Formula	Symmetry	System	Functional	Result
θ-TaN	-	+1.5% axial strain in the [1$\bar{1}$00] direction	PET-OMat-S (machine-learned potential)	strain-induced change in total energy 4.308 meV/atom; uniaxial stress (tension positive) 8.326 GPa
rutile GeO2	P42/mnm	-2.4% biaxial strain in the (001) plane	rigid-ion Morse (force field)	strain-induced change in total energy 18.41 meV/atom; half-trace of the in-plane stress tensor (compression negative) -13.67 GPa
BN	#187	-3% (0001) biaxial strain, out-of-plane dimension fixed	rev-vdW-DF2	strain-induced change in total energy 58.81 meV/atom; half-trace of the in-plane stress tensor (compression negative) -37.61 GPa
BeCdSSe	#156	under biaxial strain of -1.2% in the (0001) plane	DFT (PBEsol)	strain-induced change in total energy 2.216 meV/atom; half-trace of the in-plane stress tensor (compression negative) -1.315 GPa